Calculated properties

r2SCAN on HSE06 geometries run on monoclinic gallium oxide, substitutional fluorine on the oxygen site neighboring substitutional iron on the gallium site, charge 0, spin 2, on the O site with 3 Ga at a mean 1.91 Å and the Ga site with 6 O at a mean 2.00 Å, about C1 symmetry, nucleus: Ga with 4 O at 1.81 to 1.86 Å, 3.37 Å from the atom with the most spin finished: ⁶⁹Ga nuclear quadrupole coupling eQV_zz/h = 17.1 MHz, integrated spin magnetization in the atom's Voronoi volume = 0.007 electrons
DD-PBE0 on HSE06 geometries run on wurtzite gallium nitride in P6₃mc, No. 186, substitutional beryllium on the gallium site neighboring a gallium monovacancy, charge -2, spin 1, about C1 symmetry, nucleus: Ga with 4 N at 1.93 to 1.97 Å, 1.93 Å from the atom with the most spin finished: ⁶⁹Ga nuclear quadrupole coupling eQV_zz/h = -11.9 MHz, integrated spin magnetization in the atom's Voronoi volume = -0.001 electrons